Computed values

Ge2O7SrV (space group C2, no. 5) / r2SCAN+U / calculated band gap: 1.6 eV
At2CsO6Rb (space group Pm, no. 6) / DFT-r2SCAN / distance to the next valence band: 0.69 eV
Ni2Pt (space group P1, no. 1) / DFT-r2SCAN / sizes of spin moments (with spin-orbit coupling, Pt): 0.30 μB / net spin moment (with spin-orbit coupling): 1.92 μB per formula unit
antimony(III) fluoride (space group P4/nmm, no. 129) / r2SCAN+rVV10 / nearest neighbours (Sb–F): 1.91 Å
K3PS3 (space group P2_13, no. 198) / DFT-HSE06 / calculated least direct gap: 3.68 eV / calculated band gap with spin-orbit coupling: 3.57 eV
Ca2N2O11Ti6 (space group Cm, no. 8) / DFT-r2SCAN / electron density of states mass: 2.6 m_e / effective density of conduction states at 300 K: 1e+20 per cm³ / distance to the next conduction band: 0.28 eV / hole mass: 1.1 m_e / hole density of states mass: 5.0 m_e / effective density of valence states at 300 K: 2.8e+20 per cm³
CoHfLa2O6 (space group P2_1/c, no. 14) / r2SCAN+U / bulk over shear modulus: 2.42 / longitudinal sound speed: 5.67 km/s / transverse sound speed: 2.93 km/s / mean sound speed: 3.28 km/s / Debye temperature: 412 K / minimum lattice thermal conductivity: 1.1 W/(m K)
Ba2NiPd3Sn4 (space group P-4m2, no. 115) / DFT-r2SCAN / absorption of a small sphere in water (400 to 700 nm): 31 μm²/μm³ / absorption of a small sphere in water (700 to 1350 nm): 5.7 μm²/μm³
AlCu2Zn3 (space group Fddd, no. 70) / DFT-r2SCAN / mean Bader charge (Cu): -0.48 e / mean Bader charge (Zn): -0.09 e / mean Bader charge (Al): 1.25 e
Ba3O9SrTa2 (space group P6_3/mmc, no. 194) / DFT-r2SCAN / electron density of states mass: 2.7 m_e / effective density of conduction states at 300 K: 1.1e+20 per cm³ / distance to the next conduction band: 0.00 eV / hole mass: 3.3 m_e / hole density of states mass: 3.7 m_e / effective density of valence states at 300 K: 1.8e+20 per cm³
Cu2NiO4 (space group C2/m, no. 12) / r2SCAN+U (remark: elastically unstable) / density: 5.46 g/cm³
InLaSe3Zn (space group Cmcm, no. 63) / DFT-HSE06 / calculated least direct gap: 2.12 eV / calculated band gap with spin-orbit coupling: 2.06 eV